First-principles data

Q: What does PET-MAD-S 1.6 (machine-learned potential) give for neutral V_In (site 3 of 3) in Ca2 In8 Rh1 (P4/mmm) (33-atom supercell, referenced to the pure elements)?
A: The formation energy is 1.1 eV.

Task: estimate the DFT-HSE06 result for a neutral In vacancy (site 2 of 4) in ZnIn5Te8 (C2) (28-atom cell, from the pure elements) (remark: doubtful: it includes the strain energy of another functional's geometry).
Answer: formation energy 0.6 eV

Q: What does vdW-DF3-opt2 give for neutral P_Al in Al1 In3 P3 Sb1 (Cm) (32-atom supercell, referenced to the pure elements) (remark: doubtful: it includes the strain energy of another functional's geometry)?
A: The formation energy is 2.2 eV.

Task: estimate the PET-MAD-S 1.6 (machine-learned potential) result for a neutral Sn vacancy (site 2 of 6) in Sn3Ge3Si (Imm2) (28-atom cell, from the pure elements) (remark: doubtful: a label or description may not fit the structure that was computed).
Answer: formation energy 1.9 eV

Task: estimate the r²SCAN+SOC result for neutral V_As (site 1 of 4) in As4 Ga1 In4 Sb1 (Cm) (30-atom supercell, referenced to the pure elements) (remark: doubtful: it includes the strain energy of another functional's geometry).
Answer: formation energy 2.8 eV

Q: What does r²SCAN-L give for a neutral Mo vacancy (next to 8 V) in V4Mo3 (R-3m) (28-atom cell, V-rich) (remark: doubtful: it includes the strain energy of another functional's geometry)?
A: The formation energy is 3.0 eV.

Task: estimate the rev-vdW-DF2 result for a neutral H interstitial in CuP2 (P21/c) (24-atom cell, Cu-rich) (remark: doubtful: it includes the strain energy of another functional's geometry).
Answer: formation energy 1.4 eV

Task: estimate the DFT-r2SCAN result for neutral V_Ti in C1 N2 Nb1 Ti2 (I4/mmm) (30-atom supercell, referenced to the pure elements).
Answer: formation energy 3.3 eV

Q: What does PET-MAD-S 1.6 (machine-learned potential) give for a neutral Au-on-Cu antisite (next to 1 Al, 8 Au and 5 Cu) in Au5Cu4Al (P4/mmm) (40-atom cell, from the pure elements)?
A: The formation energy is 0.3 eV.

Q: What does r²SCAN-L give for neutral In_Al (site 2 of 2) in Al2 In1 N7 Sc4 (Cm) (42-atom supercell, referenced to the pure elements) (remark: doubtful: it includes the strain energy of another functional's geometry)?
A: The formation energy is 3.0 eV.

Q: What does SevenNet-0 (machine-learned potential) give for a neutral Cu vacancy in HfPd5Cu2 (C2/m) (32-atom cell, from the pure elements)?
A: The formation energy is 0.8 eV.

Task: estimate the DFT-r2SCAN result for neutral B_Ge in B2 Ge1 Mn5 (Fmmm) (32-atom supercell, referenced to the pure elements) (remark: doubtful: it includes the strain energy of another functional's geometry).
Answer: formation energy -0.8 eV

Task: estimate the DFT-HSE06 result for a neutral Cd vacancy in ilmenite CdSnO3 (R-3) (40-atom cell, from the pure elements) (remark: doubtful: it includes the strain energy of another functional's geometry).
Answer: formation energy 7.3 eV

Q: What does DFT-PBEsol give for neutral Vac_Au in Au1 V5 (Cmmm) (supercell of 24 atoms, under gold-rich conditions)?
A: The formation energy is 2.5 eV.

Task: estimate the WC result for neutral N_As in As1 La1 N1 Zn1 (P6_3mc) (32-atom supercell, referenced to the pure elements) (remark: doubtful: it includes the strain energy of another functional's geometry).
Answer: formation energy 1.0 eV

Q: What does r²SCAN+D3(BJ)-ATM give for neutral V_Sc in Ga3 Pd1 Sc2 (P6_3/mmc) (36-atom supercell, referenced to the pure elements) (remark: doubtful: it includes the strain energy of another functional's geometry)?
A: The formation energy is 1.9 eV.